## Al1 Au1 Ga4 Sb6 (P3m1)
r2SCAN+D3(BJ)+SOC results
near-Fermi-level density of states (DOS, window half-width ≈ 0.4 eV): 0.235 states/eV per atom

## Nb4 Rh4 Sb1 Sn3 (P-43m), (111) in-plane biaxial strain of +1%
LDA results
near-Fermi-level density of states (DOS, window half-width ≈ 0.4 eV): 0.891 states/eV per atom

## Al1 Ga1 La6 Tl4 (C2/m)
HSE03 results
near-Fermi-level density of states (DOS, window half-width ≈ 0.4 eV): 0.594 states/eV per atom
La3Tl2Ga–La3Tl2Al mixing energy (P-3m1 endmembers as reference): -0.318 meV per atom

## Al1 Ir2 Si1 Sr2 (P4mm)
LDA results
near-Fermi-level density of states (DOS, window half-width ≈ 0.4 eV): 0.469 states/eV per atom